Calculated properties

surface reaction Mo(NH3)P(ads) → MoP(ads) + NH3(ads) on Mo/N-terminated β-Mo2N(001) | rev-vdW-DF2 | Mo-N bond length in the transition state (breaking bond) 2.67 Å | abs(ν_imag) at the TS, rigid slab 149 1/cm | Q_ads^TS (Bader, net) -0.28 e | zero-point energy contribution to the forward activation barrier -0.04 eV
reaction Mo((CH3)3CN)(N(CH3)2)2* → Mo((CH3)3CN)(N(CH3)2)* + N(CH3)2* on Mo/Si-terminated tetragonal MoSi2(110) | rev-vdW-DF2 | Mo-N bond length in the transition state (breaking bond) 2.90 Å | abs(ν_imag) at the TS, rigid slab 120 1/cm | Q_ads^TS (Bader, net) -0.96 e | zero-point energy contribution to the forward activation barrier -0.06 eV